First-principles data

In_5 on Ru(0001)-(2×2)-O (0.25 ML, hcp sites) (lowest in energy among the flat-lying isomers) was studied in r2SCAN+rVV10 (remark: the slab's magnetism may be an artefact), where its minimum intra-cluster In-In bond length equals 2.99 Å, its minimum distance to surface Ru atoms equals 2.70 Å, its net Bader charge of the cluster equals 1.86 e, its net Hirshfeld spin moment of the cluster equals 0.0 μB and its binding energy of the cluster to the surface, relative to the free cluster in the same frozen geometry (positive if bound) equals 10.57 eV.

Within r2SCAN+rVV10, a 5-atom In cluster adsorbed on H-passivated Si(100)-2×1, one H bonded to every dimer atom (lowest in energy among the heaped or upright isomers) is found to have a minimum intra-cluster In-In bond length of 2.89 Å, a minimum distance to surface H atoms of 2.58 Å, a net Bader charge of the cluster of 0.39 e, a net Hirshfeld spin moment of the cluster of 0.8 μB and a binding energy of the cluster to the surface, relative to the free cluster in the same frozen geometry (positive if bound) of 1.21 eV.

In_4 cluster on α-cristobalite SiO2(101) functionalized with F at 4.9 per nm² (lowest in energy among the flat-lying isomers) was studied in r2SCAN+rVV10, where its minimum intra-cluster In-In bond length equals 2.90 Å, its minimum distance to surface F atoms equals 3.20 Å, its net Bader charge of the cluster equals 0.16 e, its net Hirshfeld spin moment of the cluster equals 1.8 μB and its binding energy of the cluster to the surface, relative to the free cluster in the same frozen geometry (positive if bound) equals 0.44 eV.